Computed values

We ran r2SCAN on an O atom (bonded to 1 In, 1 Ga and 1 Zn at 1.80 to 2.25 Å) in amorphous multicomponent oxide with In, Ga and Zn cations in a mole ratio of 1:1:2 (pristine, quenched model 7) (remark: such values missed their lab check; a learned potential made the glass) and found that its ¹⁷O quadrupole coupling constant (C_Q) is 4.85 MHz and its electric-field-gradient (EFG) asymmetry η is 0.81. We ran HSE06 on interstitial-type F defect near the boundary of non-crystalline Al2O3 on non-crystalline InGaZn4O7 (0.9 Å into the amorphous Al2O3 from interface 1, bonded to 1 Al + 1 Ga + 1 Zn at charge -1) (remark: one site in one model) and found that its total spin magnetisation in charge state -1 is 0.00 μB, its length of the shortest bond formed by the F atom, with Ga, charge state -1 is 1.901 angstrom and its q_IAO(F), charge state -1 is -0.53 e.